DFT results

[GGA-PBEsol] Ca3S2Te (#164), -2.25% biaxial strain parallel to (0001): volume = 24.3 Å³/atom